{"compound": "Rb2Ag2NpS4", "space_group": "C2/m", "method": "r²SCAN+rVV10", "shortest Ag–S distance [Å]": 2.51, "shortest Np–S distance [Å]": 2.71, "shortest Rb–S distance [Å]": 3.34}
{"compound": "Fe₂LaO₆Sr", "space_group": "R32", "method": "r²SCAN+U", "electron occupation of the 2p subshell per oxygen atom": 5.1, "normalized first moment of the occupied O 2p projected density of states about E_F [eV]": -3.15}
{"compound": "MgRh₄Sn₂", "space_group": "R3̄m", "method": "r2SCAN", "free-carrier plasma energy without interband screening [eV]": 5.22, "minimum unscreened plasma energy over polarizations [eV]": 5.07, "position of the lowest plasmon resonance [eV]": 17.27, "−ε′/ε″ (633 nm)": 0.31, "solar absorptance of an opaque sample [%]": 43, "VLT (10 nm film) [%]": 32}
{"compound": "LaMgY₂", "space_group": "Immm", "method": "r2SCAN", "elastic modulus c44 [GPa]": 9.7, "elastic modulus c55 [GPa]": 37.1, "elastic modulus c66 [GPa]": 34.6}
{"compound": "NbO₈Sb₃", "space_group": "Pc", "method": "r²SCAN shifted to the HSE06 gap", "refractive index n at 4° from [100] (λ = 589 nm)": 2.25, "refractive index (589 nm, nearly ⊥ ab plane)": 2.34, "RI at 589 nm (along b)": 2.38}
{"compound": "CaSbTe₂", "space_group": "P4/mmm", "method": "r²SCAN+rVV10", "ρλ product along the least favorable axis [×10⁻¹⁶ Ω m²]": 14.6}
{"compound": "Au₄MgZr", "space_group": "Cmmm", "method": "r2SCAN", "remark": "metallic, and in good metals electrons carry most of the heat", "Pugh's ductility index (B/G)": 2.97, "longitudinal sound velocity [km s⁻¹]": 3.79, "v_t [km s⁻¹]": 1.83, "average sound speed v_avg [km s⁻¹]": 2.05, "Debye characteristic temperature [K]": 233, "lower limit of lattice thermal conductivity [W/m·K]": 0.60}
{"compound": "Mg₂Y₂Zn₁₅", "space_group": "R3̄m", "method": "r2SCAN", "free-carrier plasma energy without interband screening [eV]": 4.33, "minimum unscreened plasma energy over polarizations [eV]": 4.21, "position of the lowest plasmon resonance [eV]": 12.53, "−ε′/ε″ (633 nm)": 0.04, "solar absorptance of an opaque sample [%]": 33, "VLT (10 nm film) [%]": 12}